With DFT-HSE06, we obtain for Sc2Sb2S3Te3 (No. 12) (remark: doubtful: the step to a band edge, which was taken from another method's bands, may not hold here) a calculated smallest direct gap of 0.970 eV.
Calculations on HfZrSe4 (No. 65) with DFT-r2SCAN yield a calculated smallest direct gap of 0.272 eV.
Calculations on smithsonite (ZnCO3) (R-3c) (at 10 GPa) with DFT-PBEsol yield a calculated smallest direct gap of 4.598 eV.
Calculations on CO2 (P3221) (at 7.5 GPa) with GW (G₀W₀@PBEsol) yield a calculated smallest direct gap of 9.503 eV.
With DFT-PBEsol, we obtain for FeGa3 (No. 136) a calculated smallest direct gap of 0.609 eV.
Calculations on LiF (-0.5% equibiaxial strain in (001)) with HSE06@PBE yield a calculated smallest direct gap of 11.08 eV. In the lab, unstrained LiF (Fm-3m) shows a band gap of 13.6 eV (direct).
Calculations on In3AlN4 (No. 6) (constrained to the In3GaN4 lattice) with revTPSS yield a calculated smallest direct gap of 0.192 eV.
With DFT-HSE06, we obtain for PbWO5 (Amm2) (on the lattice of GeWO5) a calculated smallest direct gap of 1.842 eV.
Calculations on Cd5S2SeTe2 (No. 160) ([0001] axis strained uniaxially by -1.5%) with DFT-r2SCAN yield a calculated smallest direct gap of 0.510 eV.
With PBE0@PBE, we obtain for InAl3O6 (R3) (+1.5% biaxial strain in the (10-10) plane, other dimensions held) a calculated smallest direct gap of 5.745 eV.
With DFT-r2SCAN, we obtain for a 2D slab of ZrPtS2Se2 a calculated smallest direct gap of 1.293 eV.
Calculations on CdHg2Te3 (No. 156) with DFT-HSE06 (remark: doubtful: differences from other cells or methods may come from unequal k-meshes, smearings or other settings) yield a calculated smallest direct gap of 0.366 eV.